With PET-OMAD-S (machine-learned potential), we obtain for zirconium nitride (No. 194) (biaxially strained by -3% in the (0001) plane) an energy difference ΔE with respect to the unstrained lattice of 34.35 meV per atom and an average in-plane stress (tensile positive) of -15.87 GPa.

With r2SCAN+D4, we obtain for SbInSeTe2 (No. 160) (remark: doubtful: it includes the strain energy of another functional's geometry) a formation energy per atom of -0.3 eV atom⁻¹.

With PBE+D3(BJ), we obtain for MoAsI (No. 62) (biaxially strained by -0.5% in the (001) plane) a first-shell As bond distance (max.) of 2.920 Å and a (001) out-of-plane strain of 0.264 %.

With PBEsol, we obtain for InGa2AlP4 (No. 38) (under biaxial strain of -3% in the (100) plane, other dimensions fixed) an average nearest-neighbour interatomic distance of 2.328 Å, a minimum first-shell distance around Al of 2.324 Å and a first-shell Al bond distance (max.) of 2.366 Å.

Calculations on IrPtCu (No. 156) (in the CoPtCu lattice) with PBEsol yield an electronic density of states near the Fermi level (within about 0.2 eV) of 1.164 states/eV per atom and an average band velocity magnitude at EF of 3.780 10⁵ m/s.

With RPBE, we obtain for Ca2AlTaO6 (I4/m) (at 12 GPa) an electron effective mass m* of 1.26 m₀.

Calculations on InAlSb2 (No. 160) (shear strain of +6.75% between the [11-20] and [0001] directions) with PBE yield a lowest Γ-point phonon frequency excluding acoustic modes (imaginary reported as negative) of 38.35 1/cm.

Calculations on zinc-blende GaP (F-43m) with PBEsol yield an electron effective mass m* of 0.32 m₀. Experiment gives it an electron mass of 0.25 m_e (n-type, cyclotron mass, B along [100], pulsed-field cyclotron resonance).